Calculated properties

| compound | space group | system | theory | result |
|---|---|---|---|---|
| S₆SnTa₃ | P6₃22, hexagonal | - | r²SCAN+rVV10 | D_calc 6.81 g/cm³; cohesive energy of the solid 5.84 eV atom⁻¹; density of states at the Fermi level 0.259 per eV per atom |
| Cu₂Mg₇Te₂₇Zn₁₉ | Imm2, orthorhombic | - | DFT (r2SCAN) | bulk modulus K 47 GPa |
| Al₂Cu₂SeTe₃ | C2, monoclinic | (201̄) surface | r²SCAN+rVV10 | surface energy per unit area 0.6 J/m² |
| MoN₃Ta₂ | P6̄2m, hexagonal | (213̄0) surface | DFT (r2SCAN) | surface energy per unit area 2.5 J/m² |